DFT results

compound	symmetry	case	theory	remark	result
HfO2 (Pca2₁) doped with Si at 6.25% of the cation sublattice	-	single-domain (001) epitaxial film at -1% in-plane biaxial strain, single Hf30Si2O64 SQS, 1 ∥ long axis, 3 ∥ polarization defined relative to the fluorite phase	r²SCAN	not checked against measurements	second-order elastic constant C44 88 GPa; second-order elastic constant C55 53 GPa; second-order elastic constant C66 110 GPa
H-passivated Si(001)-(2×1)	-	reaction H* + H* → H2(g) (recombinative desorption) at facing atoms of two dimer rows (Ge-H and Ge-H), 2.36 nm² surface cell	transition-state theory on RPBE//r²SCAN+rVV10	r2SCAN+rVV10 missed its lab check on barriers; the path was followed in a higher electronic state	log10 of the rate coefficient for crossing the barrier, in s⁻¹, at 400 °C 0.6; log10 of the rate coefficient for crossing the barrier, in s⁻¹, at 600 °C 3.6; log10 of the rate coefficient for crossing the barrier, in s⁻¹, at 800 °C 5.4; log10 of the rate coefficient for crossing the barrier, in s⁻¹, at 1000 °C 6.7
Ge(100)-(2×1), with one Cl on each dimer atom	-	etch step (*Ge)2(*GeCl)GeCl + HF(g) → (*Ge)2(*GeCl)GeF + HCl(g) (HF replacing Cl), 1.28 nm² cell	r²SCAN+rVV10	-	zero-point contribution to the activation barrier measured from the adsorbed reactant -0.06 eV; zero-point energy correction to the TS energy with respect to the isolated reactants 0.00 eV; ZPE correction to E_ads (before reaction) 0.06 eV; zero-point vibrational energy (ZPVE) correction to the reaction energy, with reactants and products at infinite separation -0.04 eV
non-crystalline HfO2 carrying 6.7 OH per nm² of surface	-	surface Hf atom (bonded to 6 O, and to C of the adsorbate; 1.4 Å below the adsorbate-free surface's top heavy atom) beside intact adsorbed AlMe3, areal coverage of 0.84 per square nanometer	HSE06 ΔSCF on r²SCAN+rVV10 geometries	its lab check passed, but had no case like this; one small patch, and a learned potential made the glass; a bond of the surface opens; less sure for a transition metal in a compound	Hf 4f7/2 binding energy shift relative to the substrate peak 0.93 eV
amorphous Ga-Zn mixed oxide with a molar Ga-to-Zn ratio of 1:2	-	O atom (bonded to 1 Ga and 2 Zn; 3.03 Å from the defect) at interstitial H (charge -1; as H on metal; nearest metals Zn at 1.6 Å, Zn at 1.8 Å, Zn at 2.8 Å, Zn at 3.2 Å and Ga at 3.3 Å)	LAK on r²SCAN geometries	such values missed their lab check; a learned potential made the glass; usually not the lowest form at this charge; includes a lasting rearrangement of the glass	¹⁷O quadrupole coupling constant (C_Q) 5.01 MHz
Al	Fm-3m	H interstitial at the 60° 1/2⟨110⟩ dislocation, b = 1/2⟨110⟩, line direction ⟨110⟩, slip plane (111), defect spacing of 8.5 Å along the line	GGA-PBEsol	-	nearest-neighbor distance of H at the dislocation core 1.86 Å; Löwdin charge on H at the dislocation core -0.08 e; distance of the lowest-energy site from the dislocation core centre 4.5 Å; excess Voronoi volume of the lowest-energy site, evaluated in the undecorated dislocation core 2.3 %
isolated neutral Tc–Ta atom pair	-	lowest electronic state obtained, classical binary collision, repulsive part of the potential only, technetium on tantalum at rest, incident energy in the lab frame	scalar-relativistic r²SCAN	not checked against measurements	stopping cross section due to elastic nuclear collisions at 154 eV 321 eV Å²; stopping cross section due to elastic nuclear collisions at 462 eV 665 eV Å²; stopping cross section due to elastic nuclear collisions at 1541 eV 1330 eV Å²; stopping cross section due to elastic nuclear collisions at 4623 eV 2260 eV Å²
single Mo atom on free-standing graphene with a C monovacancy	-	-	RPBE on r²SCAN+rVV10 geometries	not checked against measurements; leaving the opening costs more	energy barrier for passing through the monolayer from the landing site 4.26 eV
aqueous [Cu(C2H4NO2)(OH)(H2O)2]	-	square pyramidal, doublet, ligand bound by 1 amine N and 1 carboxyl O; ligand, in any protonation state: glycinate	ωB97M-V/SMD//B3LYP-D4 with no outer waters	-	Cu–ligand Wiberg bond order (carboxyl O donor) 0.20; Wiberg index of the copper–amine nitrogen bond 0.24; Wiberg index for the copper–hydroxide bond 0.32; lowest Wiberg index between copper and an aqua ligand 0.05; largest Cu–water Wiberg bond order 0.14
gaseous Co(MeCp)	-	name: (methylcyclopentadienyl)cobalt	ωB97M-V without VV10//ωB97X-D3(BJ)	-	net dipole moment 2.68 D
InGaZnO4	P2/m	Al_Ga–V_Ga, ordered rows of gallium and zinc, defect charge -3	r²SCAN	-	net atomic charge from Bader analysis for one O atom 1.1 Å from the center of the defect -1.44 e; average Bader charge of 2 O atoms 2.5 Å from the defect center -1.43 e; net atomic charge from Bader analysis for one Zn atom 2.5 Å from the center of the defect 1.34 e; average Bader charge of 2 O atoms 2.7 Å from the defect center -1.25 e; net atomic charge from Bader analysis for one O atom 2.8 Å from the center of the defect -1.37 e; net atomic charge from Bader analysis for one Zn atom 2.8 Å from the center of the defect 1.32 e
Si	Fd-3m	interstitial Ti at the Frank partial of interstitial type, Burgers vector 1/3⟨111⟩, line along ⟨110⟩, fault plane (111), core structure: 5/7 ring, with every atom fourfold, one defect per 15.4 Å of line	HSE06 on r²SCAN geometries	the same calculation in r2SCAN missed its lab check	defect–dislocation binding energy at E_F = E_V + 0.19 eV, positive for attraction 0.55 eV; defect–dislocation binding energy at E_F = E_V + 0.8 eV, positive for attraction 0.69 eV
outdiffusion of atomic hydrogen at the aluminum/rhodium-terminated RhAl(110) surface	-	1.3 H atoms per nm², from the lowest-energy site 2.15–4.3 Å below the surface to the lowest-energy site up to 2.15 Å below it, without tunneling	rev-vdW-DF2 + harmonic transition-state theory	not checked against measurements	common logarithm of the first-order rate constant (s⁻¹) at 200 °C 10.8; common logarithm of the first-order rate constant (s⁻¹) at 300 °C 11.2; common logarithm of the first-order rate constant (s⁻¹) at 400 °C 11.5
bare Cu(111)	-	inhibitor layer of 1,2-ethanedithiol (bound by ethanedithiol → C2H5S2* + ½ H2), 1.48 nm² cell	r²SCAN+rVV10	this method missed its lab check on layers' densities and losses	saturation coverage, until sites run out or further molecules gain over 1.2 eV less than the first 6.1 molecules per nm²
NaTl-type LiAl	-	-	r²SCAN + spin-orbit coupling	not checked against measurements	spin-summed Fermi surface area 7.25 Å⁻²; average carrier speed at the Fermi level 5.68 ×10⁵ m/s; N(E_F) 0.169 states/(eV atom)
aqueous [Au(SO4)(H2O)3]⁺	-	square planar, singlet, ligand bound by 1 sulfuryl O; ligand, in any protonation state: sulfate	B3LYP-D4/C-PCM with 12 explicit outer waters	-	mean bond length from Au to the ligand's sulfuryl O 2.000 Å; Au–water bond distance (avg.) 2.005 Å; count of donated hydrogen bonds to outer-sphere water 5; number of solute–outer water hydrogen bonds with the solute as acceptor 1
isolated slab with 8 metal-atom layers built from bulk ferroelectric Pca21 ZrO2 in the (101) orientation	-	clean slab at -1.5% equibiaxial strain, polar axis along [001], surfaces named for the initial (as-cut) polarization direction	PBEsol on r²SCAN+rVV10 geometries	not checked against measurements	parent-crystal energy at the film's strain, referenced to the bulk monoclinic P21/c phase at zero strain 64.1 meV per cation
the reaction H2* → 2 H* on Si-terminated tetragonal MoSi2(112) precovered with 12.1 Si per nm²	-	1.24 nm² cell	optB88-vdW//rev-vdW-DF2	the same calculation in rev-vdW-DF2 missed its lab check on clean surfaces' barriers; the surface itself rearranges; the layer rearranges into a lower form than its reference	forward barrier E_a,fwd, referenced to the adsorbed reactant 0.77 eV; reverse reaction barrier with respect to separately adsorbed products 1.90 eV; transition-state energy relative to the gas-phase reactant 0.68 eV
quartz (SiO2)	P3221	As_Si–F_O, charge +1, spin 1/2, about C1 symmetry, nucleus: O with 1 Si at 1.66 Å and 1 As at 1.72 Å, 1.72 Å from the atom with the most spin	DD-PBE0 on HSE06 geometries	this charge is never the stable one	¹⁷O Fermi contact term -22.9 MHz; ¹⁷O anisotropic HFCC A_aniso (A∥ = A_iso + 2A_aniso) -26.6 MHz; ¹⁷O quadrupole coupling constant -8.01 MHz; spin density integrated over the atom's Voronoi cell 0.136 electrons
H2O adsorbed on the clean Ru(10-10) surface	-	molecular adsorption, coverage 1.09 nm⁻²	r²SCAN+rVV10	-	adsorbate net charge from Bader analysis 0.06 e; ΔΦ_ads -0.67 eV
gas-phase reaction Mg(tBu)Cl → MgCl + tBu	-	-	a collision-limit estimate on CCSD(T)//PBE0-D3(BJ)	not checked against measurements	common logarithm of an upper bound on the high-pressure-limit rate constant in s⁻¹ at 200 °C -3.9; common logarithm of an upper bound on the high-pressure-limit rate constant in s⁻¹ at 300 °C 0.1; common logarithm of an upper bound on the high-pressure-limit rate constant in s⁻¹ at 400 °C 2.9
wurtzite GaN	P63mc	As on Ga's site, charge +1, spin 1/2, about C3v symmetry	DD-PBE0 on HSE06 geometries	this charge is never the stable one	total spin population on the As atoms 0.19 electrons; total spin population on the Ga atoms 0.06 electrons; total spin population on the N atoms 0.76 electrons
Ti-terminated C49 TiSi2(010) / 7 atomic planes of N-terminated rock-salt TiN(111) / Ti-terminated C49 TiSi2(010) junction	-	bottom-to-top order, commensurate at 3:5:3 surface unit cells, ≤2.2% strain, close-packed directions aligned	r²SCAN	this method missed its lab check; an idealized interface; a lower structure may exist	interfacial work of adhesion, TiN to upper TiSi2 3.46 J m-2
isolated neutral C–V atom pair	-	lowest-energy electronic solution found, vs. two non-interacting atoms	scalar-relativistic r²SCAN	not checked against measurements; r2SCAN's free V atom has a configuration that isn't the lowest in CCSD(T)	energy relative to the separated atoms at R = 0.6 Å 188.7 eV; energy relative to the separated atoms at R = 0.7 Å 102.7 eV; energy relative to the separated atoms at R = 0.8 Å 55.72 eV; energy relative to the separated atoms at R = 0.9 Å 29.98 eV; energy relative to the separated atoms at R = 1 Å 15.06 eV; energy relative to the separated atoms at R = 1.1 Å 6.515 eV